* GaMn2ThC in #63: r²SCAN ρ_calc 8.56 g/cm^3, E_hull (compound itself excluded from the hull) -30 meV per atom, cohesive energy 4.96 eV per atom, electronic DOS g(E_F) 0.43 per eV per atom
* Gd6SiS7 in #146: r²SCAN cell volume per atom 22 Å3/atom
* Cu2CaO4 in #88, no spin: GGA-PBE ρ_calc 4.82 g/cm^3, cohesive energy 4.36 eV per atom
* Sr2AsI in #166: r²SCAN net magnetization 0.0 Bohr magnetons per atom
* Mn2NiP in P4/nmm: r²SCAN+rVV10 calculated VBM–CBM gap 0.0 eV
* A-site ordered spinel Cr4InLiO8: r²SCAN+U calculated minimum direct energy gap 2.68 eV
* FeFrSe2 in #15: r²SCAN+rVV10 ρ_calc 5.48 g/cm^3, E_hull (compound itself excluded from the hull) -68 meV per atom
* P4S16 in #2: r²SCAN+D4 cell volume per atom 26 Å3/atom